Compound; Symmetry; System; Method; Remark; Result
Br8PdPt; No. 44; -; HSE03; -; theoretical band gap 0.0 eV
ordered W0.5Mo0.5Se2; No. 187; biaxially strained by +1.5% in the (0001) plane, cell otherwise fixed; PBE+D3(BJ); doubtful; "mean electronic relative permittivity 13.73; long-wavelength refractive index (mean over directions) 3.705"
Mg2S3SeZn2; No. 156; +1.6% biaxial strain parallel to (0001); GLLB-SC; -; theoretical band gap 3.3 eV
Al3Ga4P7; No. 160; R3m-ordered, unlike-pair fraction 14%; GFN1-xTB (tight binding); -; volume 22 Å³ per atom